Calculated properties

trigonal Sc2InN3 [#164], (10-10) slab, 5.6 Å thick layer
functional: r²SCAN
ionization potential: 3.97 eV